Computed values

Within r2SCAN+D3(BJ), a freestanding sheet of monoclinic PdP2S6 (space group C2) (number of layers: 1) is found to have an energy of cleavage of 0.3 J/m2.
A (100)-oriented surface of orthorhombic CuLa3 (space group Imm2) (thickness t = 7.2 Å) was studied in HSE, where its E_vac − EF equals 2.9 eV.
Within HSEsol, a (100)-oriented surface of orthorhombic ordered Mg0.5Zn0.5Se (space group Pmn2_1) (thickness t = 8.2 Å) is found to have a theoretical Eg^dir of 3.259 eV.
A (110)-oriented surface of cubic BiNa2Cs (space group Fm-3m) (thickness t = 5.7 Å) was studied in GW (G0W0 from PBEsol), where its theoretical Eg^dir equals 0.687 eV.
A (001)-oriented surface of orthorhombic Rh8ZrSb2 (space group Immm) (thickness t = 6.1 Å) was studied in PET-OMAD-S (machine-learned potential), where its surface energy equals 1.9 J/m2.
Within r2SCAN+rVV10, the (11-20) surface of RaPbTeO6 (space group P312) (5.5 Å film) is found to have a surface energy of 1.0 J/m2.
Within vdW-DF3-opt1, a (100) surface slab of AgKF5 (thickness ≈ 13 Å, indices referred to the ordered cell) is found to have an E_vac − EF of 8.8 eV.
A neutral vacant Ga site in cubic GaPtV6 (space group Pm-3) (32-atom simulation cell) was studied in MS-PBEl, where its density of electronic states g(E) within roughly 0.4 eV on either side of the Fermi level equals 1.146 states/eV per atom.
In the lab, bulk SnO (P4/nmm) shows a smallest direct gap of 2.5 eV. A (010)-oriented surface of orthorhombic tin monoxide (space group P2_12_12_1) (thickness t = 10.9 Å) was studied in HSE, where its theoretical Eg^dir equals 1.907 eV.
Within DD-r2SCANH, a neutral vacant Sc site (site 1 of 2) in trigonal AlScYN3 (space group P3m1) (48-atom simulation cell) (remark: doubtful: the moment doesn't fit the electron count, so bands are partly filled on this k-mesh) is found to have a theoretical maximum gap around the Fermi energy of 0.461 eV, a theoretical electronic gap between occupied and empty levels of 0.000 eV, a cell spin magnetic moment of 1.5 μB and a largest atomic spin magnetic moment of 0.193 μB.
A S-for-B substitution in orthorhombic Mn5B2Ge (space group Fmmm) (1 in every 8 substituted) was studied in HSE (remark: doubtful: it relaxed to a cell whose proportions differ from the given one's by over 8%), where its density of electronic states g(E) within roughly 0.4 eV on either side of the Fermi level equals 0.320 states/eV per atom, its spin polarization near the Fermi level equals -20.29 %, its cell spin magnetic moment equals 79.55 μB and its largest atomic spin magnetic moment equals 4.129 μB.
Within GGA-PBEsol, cubic platinum(II) sulfide (space group Fm-3m) is found to have a ν (Hill average) of 0.407, an isotropic aggregate VP of 4.295 km s⁻¹, a polycrystalline transverse sound velocity of 1.702 km s⁻¹ and a Debye temperature (elastic) of 230.9 K.
In substituting for Ga (site 2 of 2) in β-Ga2Se3 (space group Cc) (1 in 12) was studied in r²SCAN, where its substitution energy equals 0.1 eV.
Within BEEF-vdW, an Ag-for-Ti substitution (site 1 of 2) in Ni3Ti-type Pt3Ti (1 in every 8 substituted) (remark: doubtful: it includes the strain energy of another functional's geometry) is found to have a substitution energy of 3.8 eV.
Within r²SCAN, a neutral vacant La site (6-fold site) in hexagonal Ni3PdLaB (space group P6/mmm) (supercell size: 36 atoms, reference: pure elements) is found to have an E_form of 3.3 eV.
A neutral Ta-on-Ni antisite in Ta2V3Ni (space group R-3m) (24-atom cell, from the pure elements) was studied in HSE (remark: doubtful: it includes the strain energy of another functional's geometry), where its E_form equals 0.0 eV.